Computed values

Task: estimate the HSE result for an Au substitutional on Hg (site 2 of 4) in Hg$_{7}$ZnTe$_{8}$ in Amm2, #38 (substituted fraction x = 1/14).
Answer: calculated gap between filled and empty levels 0.000 eV

Task: estimate the LDA result for Mg$_{3}$Cd$_{3}$S$_{4}$Te$_{2}$ in P3m1, #156.
Answer: calculated gap between filled and empty levels 0.023 eV

Q: What does GGA-PBEsol give for a neutral Y-on-Bi antisite in YNiBi in I-4m2 (under +2% of biaxial strain in the (001) plane, 24-atom cell) (remark: doubtful: the moment doesn't fit the electron count, so bands are partly filled on this k-mesh)?
A: The calculated gap between filled and empty levels is 0.000 eV.

Q: What does r2SCAN0 give for a neutral Cu interstitial in HfZrSn2S8 in P2/m (24-atom cell)?
A: The calculated gap between filled and empty levels is 0.000 eV.

Task: estimate the DSH result for an As substitutional on O (site 1 of 4) in CdZn$_{3}$O$_{4}$ in P2$_{1}$, #4 (substituted fraction x = 1/16).
Answer: calculated gap between filled and empty levels 1.433 eV, net spin moment of the cell 1 μB and largest spin moment on one atom 0.337 μB

Q: What does HSE give for a neutral V interstitial in PbVAsO6 in P312 (27-atom cell)?
A: The calculated gap between filled and empty levels is 2.135 eV, the net spin moment of the cell is 5 μB and the largest spin moment on one atom is 1.845 μB.

Q: What does GGA-PBEsol give for Pb$_{8}$S$_{5}$Se$_{3}$ in P2/m, #10?
A: The calculated gap between filled and empty levels is 0.144 eV.

Q: What does HSE give for FeZrBr$_{6}$ in C2/m, #12?
A: The calculated gap between filled and empty levels is 3.320 eV and the largest spin moment on one atom is 3.700 μB.

Task: estimate the GGA-PBEsol result for a Ni substitutional on Zn (next to 4 Ir and 4 Zn) in TaIrZn$_{2}$ in F$\bar{4}$3m, #216 (substituted fraction x = 1/16).
Answer: calculated gap between filled and empty levels 0.000 eV

Task: estimate the r²SCAN result for a neutral vacancy on the S sublattice (site 2 of 5) in Mg$_{2}$Pb$_{4}$S$_{5}$Se in Pmm2, #25 (supercell of 24 atoms).
Answer: calculated gap between filled and empty levels 0.432 eV

Task: estimate the vdW-DF3-opt2 result for neutral Zn on the Ru site in Zr$_{3}$RuZn$_{2}$ in P$\bar{3}$m1, #164 (supercell of 36 atoms).
Answer: calculated gap between filled and empty levels 0.000 eV

Task: estimate the DD-PBE0 result for an Er substitutional on Al (site 2 of 4) in Al$_{6}$N$_{5}$As in R3, #146 (substituted fraction x = 1/12).
Answer: calculated gap between filled and empty levels 3.019 eV, net spin moment of the cell 3 μB and largest spin moment on one atom 2.950 μB

Q: What does LDA give for InSbSTe$_{2}$ in P1, #1?
A: The calculated gap between filled and empty levels is 0.157 eV.

Q: What does HSE give for S substituting for As (site 3 of 5) in In2Ga6As5Sb3 in P3m1 (1 in 15)?
A: The calculated gap between filled and empty levels is 0.000 eV.

Q: What does HSE give for a Br substitutional on O (site 1 of 4) in TaVO$_{5}$ in Pnma, #62 (substituted fraction x = 1/20)?
A: The calculated gap between filled and empty levels is 1.569 eV, the net spin moment of the cell is 1 μB and the largest spin moment on one atom is 0.883 μB.

Task: estimate the WC result for a B substitutional on C in KC in I4$_{1}$/acd, #142 (substituted fraction x = 1/16).
Answer: calculated gap between filled and empty levels 0.928 eV